## Ru7Rh2Ni [#156], -3% isotropic strain within the (0001) plane
HSE06 results
cell volume per atom: 12.5 Å3/atom

## Hf2WS2Se4 [#156]
MS1 results
remark: doubtful: it includes the strain energy of another functional's geometry
heat of formation: -0.96 eV per atom